Within mTASK, rhombohedral gallium aluminum sulfide GaAlS3 [R32] is found to have a calculated widest band gap in the vicinity of the Fermi level of 2.416 eV and a calculated electronic gap between occupied and empty levels of 2.416 eV.
The S_O defect in trigonal barium bismuth oxide BaBi2O6 [P-31m] (1/18 substitution) was studied in HSE, where its calculated widest band gap in the vicinity of the Fermi level equals 2.090 eV and its calculated electronic gap between occupied and empty levels equals 2.090 eV. In the lab, undoped BaBi2O6 (P-31m) shows an optical gap of 1.93 eV (diffuse reflectance).
The Ce_Sr defect in cubic strontium titanium trioxide (12.5% Ce doping) was studied in RS-DDH (remark: doubtful: the moment doesn't fit the electron count, so bands are partly filled on this k-mesh), where its calculated widest band gap in the vicinity of the Fermi level equals 1.895 eV, its calculated electronic gap between occupied and empty levels equals 0.000 eV, its total spin moment m_s of the cell equals 1.25 Bohr magnetons and its max. atomic spin moment m_s equals 0.965 Bohr magnetons. Experimentally, undoped SrTiO3 (perovskite, Pm-3m) has a band gap of 3.25 eV (indirect).
Within MS1, AgTl2AsSe4 [P1] is found to have a calculated widest band gap in the vicinity of the Fermi level of 1.178 eV and a calculated electronic gap between occupied and empty levels of 1.178 eV.